First-principles data

Within ωB97M-V/SMD//B3LYP-D4, hydrolytic Si–Br bond cleavage by aqueous acid (H3O⁺) in the Si(SiH3)3–Br cluster model of halogen-etched Si (3 added explicit waters, c(etchant) = 1 mol/L, along the associative path) (remark: this method missed its lab check; rough, as its top isn't a saddle; probably too high, as the hydronium must stay beside the bond) is found to have a ZPE part of the Gibbs barrier (25 °C) of 5.4 kJ mol⁻¹ and a thermal enthalpy contribution to ΔG‡ at 25 °C of -5.2 kJ mol⁻¹.